Formula  Symmetry  System  Functional  Remark  Result
tetragonal Ti2Cu2Si2AsP  P4mm  -  AM05  -  formation energy -0.62 eV per atom
rhombohedral MgAsO3  R-3  -  DFT-HSE06  -  computed smallest direct gap 3.528 eV
MoVN2  P-6  -  PET-MAD-S 1.6 (machine-learned potential)  -  formation energy -0.95 eV per atom
orthorhombic LaCo2SbAs  Fmm2  -  PBEsol+SOC  -  magnetic moment 0.33 μB per atom
MoV2N  P4/nmm  -  SevenNet-l3i5 (machine-learned potential)  -  volume 12.0 Å³ per atom
monoclinic B2Al2PAs3  Cm  -  r2SCAN+D3(BJ)  doubtful  static dielectric constant 10.4
monoclinic HfZrS2Te2  Cm  +2% biaxial strain in the (100) plane, other dimensions held  rVV10  -  energy relative to the unstrained cell 7.017 meV/atom; mean in-plane stress, positive in tension 1.988 GPa
cubic WO3  -  -  PBEsol+SOC  -  lowest optical phonon at the zone centre (negative if imaginary) -275.5 cm⁻¹
tetragonal ScZrCoZn  P4mm  +4.5% shear strain between [001] and [100]  PBEsol+DMFT  -  largest lasting moment of a d shell in the paramagnet 0.477 μB; largest instantaneous moment of a d shell 1.501 μB; mass enhancement of the quasiparticles 1.373
cubic perovskite KTaO3  -  +1.8% shear strain between [001] and [110]  DFT-PBEsol  doubtful: two programs disagree under PBEsol  lowest optical phonon at the zone centre (negative if imaginary) 36.36 cm⁻¹
tetragonal YCuSn  P4/nmm  -  DFT-PBEsol  -  density of states within about 0.2 eV of the Fermi level 0.326 states/eV per atom; shear modulus (Hill average) 40.48 GPa; Young's modulus (Hill average) 104.4 GPa; elastic constant C11 140.9 GPa; elastic constant C12 40.82 GPa; elastic constant C13 60.14 GPa
orthorhombic VIr  -  -1% uniaxial strain along [100]  SG4  without LO-TO splitting  highest zone-center phonon 348 cm⁻¹